Computed values

* trigonal Cr$_{3}$N (#149), neutral antisite chromium on the nitrogen sublattice (Cr$_{N}$), periodic cell with 24 atoms: MS1 average DOS within approximately ±0.4 eV of the Fermi level 0.848 states/eV per atom
* monoclinic Sr$_{2}$MgPt$_{2}$Sn$_{3}$ (#8), (010)-oriented surface, thickness t = 4.4 Å: PBEsol surface energy 0.93 J m-2
* orthorhombic NiZn$_{5}$ (#38): HSE06 average DOS within approximately ±0.4 eV of the Fermi level 0.252 states/eV per atom
* hexagonal InGaSe$_{2}$ (#187), bromine-on-selenium substitution (Br$_{Se}$) (site 2 of 4), on 1 of 24 sublattice sites: r²SCAN+D3(BJ) (remark: doubtful) unit-cell parameter c 32.89 Å